With r²SCAN ΔSCF, we obtain for the P–F complex (PSi–FO) in sinoite (disilicon dinitride oxide) (charge -2, atom: Si with 1 F at 1.59 Å and 3 N at 1.71 to 1.72 Å, 1.6 Å from the defect) (remark: such values missed their lab check; the frozen core may make Si's shifts 10 to 20% too large) a Si 2p BE shift vs. pristine crystal of -0.71 eV, an initial-state component of the silicon 2p XPS chemical shift, referenced to the defect-free host of -0.80 eV and a screening contribution to the Si 2p binding-energy shift with respect to the pristine crystal of 0.09 eV.

With r²SCAN-D4//ωB97X-D3(BJ), we obtain for the gas-phase dissociative ionization e⁻ + GeMe(CF3) → GeMe⁺ + CF3 + 2 e⁻ (remark: not checked against measurements) a thermodynamic energy threshold E_thr at 0 K of 9.73 eV.